Simulation summary

gaseous CoCp(CO)(NMe3), name: carbonyl(cyclopentadienyl)(trimethylamine)cobalt / PBE0-D3(BJ)//ωB97X-D3(BJ) (remark: not checked against measurements) / VDE (anion optimizes to a loose complex of fragments) 1.37 eV
gaseous CuCp(NCMe), name: (acetonitrile)(cyclopentadienyl)copper / r2SCAN-D4//ωB97X-D3(BJ) (remark: not checked against measurements) / VDE (rearranged anion) 2.22 eV
gaseous Co(CF3)(CO)3, name: tricarbonyl(trifluoromethyl)cobalt / B2GP-PLYP-D3(BJ)//ωB97X-D3(BJ) (remark: not checked against measurements; spin-contaminated) / vertical detachment energy (VDE) of the anion 2.59 eV
gaseous Co(MeCp)(C4H6), name: (butadiene)(methylcyclopentadienyl)cobalt / B2GP-PLYP-D3(BJ)//ωB97X-D3(BJ) (remark: not checked against measurements; a ground state's spin is unsure; spin-contaminated) / VDE (rearranged anion) 1.43 eV